Computed values

Formula  Symmetry  Functional  Remark  ΔE_mix vs. Pm-3m VF3 and Pm-3m ScF3 [meV per atom]
ScVF6  Fm-3m, no. 225  DFT-PBEsol  doubtful: the cell and its end members may not have kept one structure  20.26